Simulation summary

LDA run on BaCu (Cmcm) finished: density of states N(E) averaged over approximately EF ± 0.2 eV = 0.649 states/eV per atom, avg. Fermi velocity vF = 4.660 10⁵ m/s